ordered Hf₂NiAs₀.₂₅P₀.₇₅ (Cm, #8); OFR2 (remark: doubtful: it includes the strain energy of another functional's geometry); mixing energy relative to Hf₂NiP and Hf₂NiAs in the P21/m structure 2.315 meV/atom